Compound & Space group & System & Theory & Remark & Result \\
\hline
lithium hexafluoromolybdate(IV) & P312, #149 & -1.5% biaxial (0001) strain at constant perpendicular cell length & DFT-LDA & - & magnetization M 0.22 μ_B/atom \\
A15 V3Pt & Pm-3n & +2% biaxial strain in the (001) plane & PET-OMat-S (machine-learned potential) & - & strain energy E$_{s}$ 14.02 meV/atom; mean biaxial stress (tension positive) 7.930 GPa \\
1T-niobium ditelluride & - & ε = -2.4% along [11-20], all other strain components zero & HSE06+D3(BJ) & - & density of states N(E) averaged over approximately E$_{F}$ ± 0.2 eV 0.492 states/eV per atom; average Fermi velocity 5.896 10⁵ m/s; strain energy E$_{s}$ 6.333 meV/atom; longitudinal stress in uniaxial tension (+) or compression (−) -3.602 GPa \\
AlAuV$_{4}$Si$_{2}$ & P-6m2, #187 & - & AM05 & doubtful: it includes the strain energy of another functional's geometry & E$_{form}$ 0.13 eV per atom \\
CuSc & Pm-3m, #221 & in the unit cell of ScAg & PET-OMAD-S (machine-learned potential) & - & incompressibility 51 GPa \\
ZnCaSeTe & R3m, #160 & - & PET-MAD-S 1.6 (machine-learned potential) & - & wavenumber of the lowest-lying optical phonon at the Brillouin zone centre (negative if imaginary) 23.99 cm-1 \\
SnPt$_{14}$Mn & P4/mmm, #123 & - & MACE-MPA-0 (machine-learned potential) & - & cell volume per atom 15.8 Å3/atom \\
In$_{6}$P$_{3}$AsSb$_{2}$ & P3m1, #156 & - & M06-HF & - & computed band gap 4.21 eV \\
RhC$_{4}$N$_{2}$H$_{4}$Br$_{2}$ & Cmmm, #65 & - & rVV10 & - & magnetization M 0.07 μ_B/atom \\
K2FeSe2 & Ibam & - & DFT (PBEsol) & - & E$_{form}$ -0.78 eV per atom \\
LaNi2N4 & I41/a & - & rMS-RPBEl & - & density of states N(E) averaged over approximately E$_{F}$ ± 0.4 eV 0.884 states/eV per atom \\
Sb$_{2}$Se$_{2}$Te & R-3m, #166 & uniaxial strain ∥ [0001]: -1% & r²SCAN+D4 & - & strain energy E$_{s}$ 0.302 meV/atom; longitudinal stress in uniaxial tension (+) or compression (−) -0.290 GPa \\